When Ba3 O5 Pd2 [Immm] is calculated with HSE06, the computed energy band gap is 1.16 eV.
We ran r2SCAN on N3 Sr1 W1 [P1] and found that its net spin moment is 0.00 μ_B/atom.
We ran a learned potential, on a structure that the potential relaxed and DFT didn't on Li4 O4 Ti1 [P4/nmm] and found that its volume of the MLFF-optimized structure without DFT optimization is 10.48 Å³ per atom, its formation energy from a machine-learning potential on its own relaxed structure without DFT relaxation is -2.207 eV per atom and its MLP-predicted formation energy with respect to competing phases for a structure relaxed by the MLP only, without DFT is 420 meV/atom.
We ran PBE on Mg1 O6 Te2 Zn1 [R3] and found that its computed energy band gap is 3.45 eV.
When Rb3NaO [Pm-3m] is calculated with r2SCAN, the mean atomic volume is 39.9 Å³ per atom.
We ran r²SCAN+rVV10 on YIn3Cl6 [P21/c] and found that its theoretical density is 3.60 g/cm^3, its ΔE vs. competing phases is 35 meV/atom and its crystal binding energy relative to isolated atoms is 3.68 eV per atom.
We ran HSE06 on cubic perovskite CsCaF$_{3}$ and found that its computed energy band gap is 9.24 eV.
When Cu2TeSe [P21] is calculated with r²SCAN+rVV10, the mean atomic volume is 21.0 Å³ per atom.